DFT results

We ran r2SCAN on PBEsol geometries on randomly placed Sb atoms on Al sites in CuAl2 (I4/mcm) (2.9 per 100 lattice sites, or 4% of the Al sites) and found that its rough proportion of the projected density of states (PDOS) at the Fermi energy due to copper is 54 %, its rough proportion of the projected density of states (PDOS) at the Fermi energy due to aluminum is 43 % and its rough proportion of the projected density of states (PDOS) at the Fermi energy due to antimony is 3 %.
We ran r2SCAN on PBEsol geometries on amorphous W60Si15N25 (melt-quenched) (remark: a learned potential made the glass) and found that its approximate relative weight of W states in the projected DOS at EF is 92 %, its approximate relative weight of Si states in the projected DOS at EF is 2 % and its approximate relative weight of N states in the projected DOS at EF is 5 %.
We ran r2SCAN on PBEsol geometries on randomly placed Mo atoms on Ru sites in hexagonal Ru (P6_3/mmc, No. 194) (6.2 for every 100 atomic sites of the perfect crystal) and found that its rough proportion of the projected density of states (PDOS) at the Fermi energy due to ruthenium is 95 % and its rough proportion of the projected density of states (PDOS) at the Fermi energy due to molybdenum is 5 %.
When antisite disorder in tetragonal iron silicide FeSi2 (P4/mmm, No. 123) (chemical long-range order 0.74 (1 ordered, 0 random), spin-polarized from a ferromagnetic start) is calculated with PBEsol (remark: not fully relaxed), the rough proportion of the projected density of states (PDOS) at the Fermi energy due to iron is 90 % and the rough proportion of the projected density of states (PDOS) at the Fermi energy due to silicon is 10 %.